Within r2SCAN+rVV10, gadolinium-doped ZrO$_2$ in the polar Pca2_1 phase, Gd on 12.5% of cation sites with compensating V_O on 3.12% of O sites ((001) epitaxial film, 0% biaxial strain, alloy modeled by one Zr$_{28}$Gd$_4$O$_{62}$ SQS) (remark: a more distorted form of the stress-free polar phase is lower) is found to have a Q$_{Bader}$(Gd), mean of 2.22 e, a Q$_{Bader}$(Zr), mean of 2.68 e and a Q$_{Bader}$(O), mean of -1.35 e.
Within r2SCAN+rVV10, monoclinic P21/c HfO$_2$ with 6.25% cation-site Gd doping and 1.56% of O sites vacant for charge compensation (polar-phase (111) in-plane lattice, ε$_∥$ = -2%, this phase in its lowest-energy epitaxial orientation, single quasirandom Hf$_{30}$Gd$_2$O$_{63}$ supercell) (remark: the monoclinic phase is strongly distorted) is found to have a Q$_{Bader}$(Gd), mean of 2.21 e, a Q$_{Bader}$(Hf), mean of 2.72 e and a Q$_{Bader}$(O), mean of -1.37 e.
Within r2SCAN+rVV10, monoclinic P21/c ZrO$_2$ with 6.25% cation-site Gd doping and 1.56% of O sites vacant for charge compensation (polar-phase (001) in-plane lattice, ε$_∥$ = +3%, this phase in its lowest-energy epitaxial orientation, single quasirandom Zr$_{30}$Gd$_2$O$_{63}$ supercell) is found to have a Q$_{Bader}$(Gd), mean of 2.20 e, a Q$_{Bader}$(Zr), mean of 2.68 e and a Q$_{Bader}$(O), mean of -1.34 e.